Calculated properties

We ran r2SCAN on intermetallic BaZn$_{5}$ [Cmcm] (remark: without LO-TO splitting) and found that its top zone-centre optical mode is 237 1/cm.